Simulation summary

nonpolar orthorhombic Pbcn polymorph of HfO2 at an In cation fraction of 6.25% and a compensating O-vacancy site fraction of 1.56%, epitaxial constraint: polar phase (001), biaxial strain -2%, orientation of lowest energy for this phase, 1 SQS, Hf30In2O63 by r2SCAN+rVV10 (remark: not checked against measurements) => smallest pseudocubic lattice constant 4.928 Å, intermediate-length cell edge in the pseudocubic setting 5.127 Å, largest pseudocubic lattice parameter 5.703 Å
gallium-doped tetragonal Hf0.75Zr0.25O2 (space group P42/nmc) with Ga on 12.5% of its cation sites and compensating vacancies on 3.12% of its O sites, 0 GPa, Hf21Zr7Ga4O62 quasirandom supercell, single configuration by LDA (remark: not checked against measurements; the tetragonal cell is distorted, and is tetragonal only on average) => smallest pseudocubic lattice constant 4.991 Å, intermediate-length cell edge in the pseudocubic setting 5.032 Å, largest pseudocubic lattice parameter 5.069 Å